At the r2SCAN on r2SCAN+rVV10 geometries level, a C atom (in C5H2F6O2; bonded to 3 F and C; one of 2 alike) of reacted hexafluoroacetylacetone (enol) (turned into C6H5F6O2 (with CH3 from the slab, on Si)) on am-SiO<sub>2</sub> with a surface concentration of 4.1 Si-CH<sub>3</sub> moieties per nm² (surface coverage 0.69 nm⁻²) (remark: one small patch, and a learned potential made the glass; other products may be lower) shows a Bader charge on C in the ground state of 1.85 e, a final-state partial charge on C from Bader analysis, including the charge of the core hole of 0.84 e, a screening electrons gained by the adsorbate with the core hole (Bader count, which overstates charge transfer) of 0.11 and a highest minus lowest initial-state C 1s core-level shift (CLS) among like atoms of 0.21 eV.